silicon (Si), C_i-C_i pair, charge -1, spin 1/2, about Cs symmetry, nucleus: Si with 4 Si at 2.32 to 2.36 Å, 3.14 Å from the atom with the most spin, mean of 2 alike by PBEsol on HSE06 geometries → net spin on the atom (in its Voronoi cell) 0.030 electrons